2L HfS2 with antiparallel AbC-AcB stacking order, εxx = εyy = -2%, atomic planes listed from the bottom, A/B/C for anions and a/b/c for cations
functional: optB86b-vdW
remark: not checked against measurements
valence band maximum relative to the vacuum above: -6.237 eV
conduction band minimum relative to the vacuum above: -5.399 eV

monolayer of GaSe atop a polar Ga2Se3 monolayer isostructural with α-In2Se3, commensurate 1×1/1×1 heterobilayer, strain applied to the polar layer, whose dipole points at GaSe on its 4-fold coordinated face
functional: rev-vdW-DF2 with spin-orbit coupling
remark: not checked against measurements
valence band maximum relative to the vacuum above (at 0.29 of the way from Γ to M): -5.017 eV
share of the valence band maximum on layer 1 from the bottom: 100 %
share of the valence band maximum on layer 2 from the bottom: 0.00 %
conduction band minimum relative to the vacuum above (at Γ): -4.297 eV
share of the conduction band minimum on layer 1 from the bottom: 42 %
share of the conduction band minimum on layer 2 from the bottom: 58 %

parallel heterobilayer of PtSe2 on SnS2 with AbC AbC stacking, stacking order: bottom → top, anions: uppercase, in-plane lattices: strained to match
functional: LDA
remark: not checked against measurements
valence band maximum relative to the vacuum above: -5.633 eV
conduction band minimum relative to the vacuum above: -5.404 eV

4-layer-thick WS2 nanosheet with an AbA BcB CaC AcA stacking pattern, stacking written from the bottom layer up, anion sites capitalized
functional: optB86b-vdW
remark: not checked against measurements
valence band maximum relative to the vacuum above: -5.382 eV
conduction band minimum relative to the vacuum above: -4.239 eV

an antiparallel bilayer of SnS2 in AbC AcB stacking, at +4% biaxial strain, sites lettered from the bottom, anions in capitals
functional: rev-vdW-DF2 with spin-orbit coupling
remark: not checked against measurements
valence band maximum relative to the vacuum above (at 0.43 of the way from Γ to K): -6.842 eV
share of the valence band maximum on layer 1 from the bottom: 51 %
share of the valence band maximum on layer 2 from the bottom: 49 %
conduction band minimum relative to the vacuum above (at M): -5.697 eV
share of the conduction band minimum on layer 1 from the bottom: 30 %
share of the conduction band minimum on layer 2 from the bottom: 70 %

a 5-layer stack of BN in Ab Bc Cb Bc Cb stacking, sites lettered from the bottom, anions in capitals
functional: rev-vdW-DF2
remark: not checked against measurements
valence band maximum relative to the vacuum above: -5.900 eV
conduction band minimum relative to the vacuum above: -1.820 eV

parallel-stacked bilayer MoS2 in AbA BcB registry, εxx = εyy = -2%, atomic planes listed from the bottom, A/B/C for anions and a/b/c for cations
functional: optB86b-vdW
remark: not checked against measurements
valence band maximum relative to the vacuum above: -5.869 eV
conduction band minimum relative to the vacuum above: -4.442 eV

stack of α-In2Se3 (fourfold side down), α-In2Se3 (fourfold side up) and α-In2Se3 (fourfold side down) (bottom to top) in AbBcA CbAaC BcCaB stacking, stacking written from the bottom layer up, anion sites capitalized
functional: rev-vdW-DF2
remark: not checked against measurements
valence band maximum relative to the vacuum above: -6.429 eV
conduction band minimum relative to the vacuum above: -6.082 eV